Calculated properties

When MoCoNi2Si5 (Imm2) is calculated with SevenNet-0 (machine-learned potential), the bulk modulus is 170 GPa.
We ran TM on the (010) surface of Cu2TeSe3 (Cc) (5.7 Å film) and found that its theoretical smallest direct gap is 0.318 eV.
We ran DFT (r2SCAN) on neutral antisite tungsten on the rhodium sublattice (site 1 of 2) in MgWRh$_{6}$ (No. 123) (32-atom cell) and found that its density of states within about 0.4 eV of the Fermi level is 0.757 states/eV per atom.
When magnesium on the tantalum site in L12 TaCo$_{3}$ (1 in 8) is calculated with optB86b-vdW, the density of states within about 0.4 eV of the Fermi level is 1.251 states/eV per atom.
We ran PBEsol+DMFT on titania-II and found that its largest lasting moment of a d shell in the paramagnet is 0.021 μB and its largest instantaneous moment of a d shell is 1.155 μB.
We ran LDA (VWN) on a (001)-cut slab of ErTiGe (about 8 Å thick, with Gd for the outermost Er) and found that its net magnetic moment is 2.30 μB/atom.
We ran DD-r2SCANH on antimony on the arsenic site in GaAl$_{3}$P$_{2}$As$_{2}$ (No. 38) (1 in 8) and found that its theoretical widest gap near the Fermi level is 1.847 eV and its theoretical gap between filled and empty levels is 1.847 eV.
We ran DFT (r2SCAN) on the (110) surface of LuZn2 (Imma) (9.1 Å film) and found that its theoretical band gap is 0.00 eV.
We ran DFT (r2SCAN) on O substituting for N (site 2 of 5) in Sc3Ga3Al2N8 (C2/m) (1 in 24) and found that its lattice constant a is 9.570 Å, its lattice constant b is 4.407 Å, its lattice constant c is 8.438 Å, its mean distance from the doped site to its 6 nearest neighbours is 2.227 Å and its change in volume per atom is 0.105 %.
We ran hybrid DFT (HSE06) on a (001) slab of ScZrGe (No. 129) (15.0 Å film) and found that its theoretical band gap is 0.00 eV.
When TiAu$_{8}$ (No. 139) is calculated with PET-OMat-S (machine-learned potential), the formation energy is -0.13 eV/atom.
We ran r2SCAN+D3(BJ) on molybdenum on the germanium site in rutile germanium oxide (No. 136) (1 in 16) (remark: doubtful: differences from other cells or methods may come from unequal k-meshes, smearings or other settings) and found that its largest spin moment on one atom is 1.217 μB.
When a 2D sheet of TiSn$_{3}$S$_{3}$Se$_{5}$ (No. 6) (1 layer) is calculated with HSEsol+SOC, the theoretical band gap is 0.68 eV.
We ran DFT (PBEsol) on neutral antisite palladium on the zirconium sublattice in ZrPdSb (No. 62) (24-atom cell, from the pure elements) and found that its formation energy is 1.34 eV.
When AsTe$_{2}$ (No. 12) is calculated with GAM (remark: doubtful: it includes the strain energy of another functional's geometry), the formation energy is 0.14 eV/atom.
When a neutral manganese monovacancy in TiMnO$_{4}$ (No. 66) (36-atom cell) is calculated with PBEsol+DMFT, the largest lasting moment of a d shell in the paramagnet is 2.878 μB and the largest instantaneous moment of a d shell is 3.108 μB.